Simulation summary

formula & space group & case & experimental value & functional & remark & result \\
\hline
indium phosphide & - & (110) thin film, with a thickness of about 8 Å & - & HSE06@PBE & - & theoretical smallest valence-to-conduction band gap at the same k-point 1.932 eV \\
monoclinic ordered Si$_{1.5}$Ge$_{1.5}$N$_{4}$ & Pm & - & - & r²SCAN & doubtful: it includes the strain energy of another functional's geometry & Si$_{3}$N$_{4}$–Ge$_{3}$N$_{4}$ mixing energy (P63/m endmembers as reference) 17.80 meV atom⁻¹ \\
monoclinic ordered Ge$_{0.5}$Si$_{0.5}$O$_{2}$ (100) & C2/m & 4.4 Å thick layer & - & PBEsol+D3(BJ) & doubtful: it includes the strain energy of another functional's geometry & surface energy per unit area 2.26 J m-2 \\
Ba3HfTi2O9 & Cm & neutral O vacancy (site 1 of 6), 30-atom cell & - & PBEsol & doubtful: the moment doesn't fit the electron count, so bands are partly filled on this k-mesh & net spin magnetisation per cell 0.783 μ_B; maximum site-projected spin moment 0.116 μ_B \\
tetragonal LaRhSi$_{3}$ (100) & I4mm & 4.2 Å thick layer & - & PBE & - & electronic DOS in a window of about ±0.2 eV centered on the Fermi energy 0.649 states/eV per atom \\
tetragonal TaRuN (100) & P4/nmm & 6.0 Å thick layer & - & r²SCAN & doubtful: it includes the strain energy of another functional's geometry & surface energy per unit area 2.84 J m-2 \\
Mo3WPt6Au6 & I4mm & - & - & PBE & - & electronic DOS in a window of about ±0.4 eV centered on the Fermi energy 1.164 states/eV per atom; DOS spin polarization near E$_{F}$ 8.57 %; maximum site-projected spin moment 2.262 μ_B; Mo$_{2}$Pt$_{3}$Au$_{3}$–W$_{2}$Pt$_{3}$Au$_{3}$ mixing energy (P4mm endmembers as reference) -27.73 meV atom⁻¹ \\
zinc-blende AlAs & F-43m & - & band gap 2.16 eV (approximate) & WC & - & theoretical band gap 1.34 eV \\
α-lanthanum dicarbide (110) & - & 11.0 Å thick layer & - & r²SCAN & - & mean nearest-neighbour (NN) spacing 1.741 Å; film thickness (nucleus to nucleus) 8.459 Å; minimum interatomic distance 1.284 Å \\
LiAgFeNi3O8 & R3m & - & - & PBE+U & - & electronic DOS in a window of about ±0.4 eV centered on the Fermi energy 0.459 states/eV per atom; DOS spin polarization near E$_{F}$ 96.80 %; maximum site-projected spin moment 3.865 μ_B \\
rhombohedral In$_{5}$NP$_{2}$As$_{2}$ & R3m & - & - & PET-OMat-S (machine-learned potential) & - & volume per atom 25.5 A^3/atom \\
platinum & - & (111) thin film, ca. 9 Å thick, outermost platinum exchanged for ruthenium & - & PBE & - & workfunction 5.29 eV \\